Task: estimate the PBEsol+DMFT result for Al1 Sn1 V6 (space group Pm-3, cubic).
Answer: largest long-lived d-shell local moment in the paramagnetic state 0.449 μB and max. instantaneous d moment 1.951 μB

Task: estimate the PBEsol+DMFT result for Mg1 O4 V2 (space group I4₁/amd, tetragonal) (remark: not the ground state).
Answer: largest long-lived d-shell local moment in the paramagnetic state 1.919 μB and max. instantaneous d moment 2.139 μB

Q: What does PBEsol+DMFT give for the W_Cr defect in Al2 Cr1 Ga1 (space group I4/mmm, tetragonal) (1 out of 8)?
A: The largest long-lived d-shell local moment in the paramagnetic state is 1.927 μB and the max. instantaneous d moment is 2.603 μB.

Q: What does PBEsol+DMFT give for Co1 Ni3 Pt3 (space group Imm2, orthorhombic)?
A: The largest long-lived d-shell local moment in the paramagnetic state is 1.482 μB, the max. instantaneous d moment is 1.865 μB and the mass enhancement factor is 2.536.

Q: What does PBEsol+DMFT give for rhombohedral Ni₃C?
A: The largest long-lived d-shell local moment in the paramagnetic state is 0.063 μB, the max. instantaneous d moment is 1.050 μB and the mass enhancement factor is 1.345.

Task: estimate the PBEsol+DMFT result for the neutral V_Cu defect (next to 6 Al and 4 Cu) in Al4 Co1 Cu5 (space group C2/m, monoclinic) (simulation box of 30 atoms).
Answer: largest long-lived d-shell local moment in the paramagnetic state 0.713 μB and max. instantaneous d moment 1.516 μB

Q: What does PBEsol+DMFT give for the neutral V_O defect (next to 2 Fe and 1 Sc) in Bi1 Fe2 O6 Sc1 (space group Amm2, orthorhombic) (simulation box of 30 atoms) (remark: not the ground state)?
A: The largest long-lived d-shell local moment in the paramagnetic state is 4.681 μB and the max. instantaneous d moment is 4.711 μB.

Q: What does PBEsol+DMFT give for Co3 Cu3 S8 (space group R-3m, rhombohedral)?
A: The largest long-lived d-shell local moment in the paramagnetic state is 0.065 μB and the max. instantaneous d moment is 1.307 μB.